Computed values

## w-aluminum nitride, at the r2SCAN geometry
QSGW results
calculated E_gap: 7.22 eV
observed: band gap 5.9 eV (wurtzite, 300 K)

## Zr-Al compound Zr3Al [Pm-3m]
LAK results
formation energy: -0.28 eV per atom

## phenacite-type germanium nitride
RPBE results
V/N: 13.0 Å³/atom

## nantokite (copper(I) chloride)
optB86b-vdW results
rigidity modulus μ of the isotropic aggregate: 7.44 GPa
E_iso: 21.4 GPa
aggregate Poisson's ratio: 0.436
single-crystal elastic constant C11: 61.9 GPa
single-crystal elastic constant C12: 52.3 GPa
single-crystal elastic constant C13: 52.3 GPa
observed: shear modulus 8.9 GPa, Young's modulus 24.8 GPa, Poisson's ratio 0.396 (zincblende, Hill average from single-crystal stiffnesses, ultrasonic pulse), C11 45.4 GPa (cubic, single crystal, 298 K), C12 36.3 GPa (cubic, single crystal, 298 K)